{"compound": "orthorhombic Fe2TiO5", "space_group": "#63", "system": "element: Fe", "method": "PBEsol+U+V (U and V by linear response)", "PBEsol+U+V band gap [eV]": 3.20, "experiment": "band gap 2.2 eV (n-type)"}